DFT results

When the etch step (*O)3SiF + CF4(g) → (*O)2SiF2 + *OCF3 (CF4 breaking the Si-O back bond) on amorphous SiO2 with 4.1 OH per nm² (at the Si that starts bonded to F at 1.56, O at 1.61, O at 1.62 and O at 1.63 Å, whose 1.63 Å bond breaks, 1.45 nm² cell) is calculated with HSE06-D3(BJ)//r2SCAN+rVV10 (remark: one patch of a glass that a learned potential made; one site of one small amorphous model; the surface is metastable, as it has a lower form), the calculated initial thin-slab band gap including surface states is 7.29 eV, the energy of the highest occupied state of the initial slab, referenced to vacuum is -9.00 eV, the lowest unoccupied level of the slab relative to the vacuum level before reaction is -1.71 eV, the calculated energy gap Eg of the thin slab with its surface states at the transition state is 3.15 eV and the calculated electronic gap of the thin slab model with surface-bound products, counting surface states is 7.35 eV. When the etch step (*Si)(*SiF)SiF2 + HF(g) → (*Si)SiF3 + *SiHF (HF breaking the Si-Si chain bond; once the site has reacted with 1 F2) on F-terminated Si(110) (one F per surface Si atom) (1.25 nm² cell) is calculated with HSE06-D3(BJ)//r2SCAN+rVV10 (remark: its k-points omit Γ, so the gap may be too wide), the calculated initial thin-slab band gap including surface states is 2.45 eV, the energy of the highest occupied state of the initial slab, referenced to vacuum is -7.45 eV, the lowest unoccupied level of the slab relative to the vacuum level before reaction is -4.99 eV, the calculated energy gap Eg of the thin slab with its surface states at the transition state is 2.45 eV and the calculated electronic gap of the thin slab model with surface-bound products, counting surface states is 2.43 eV.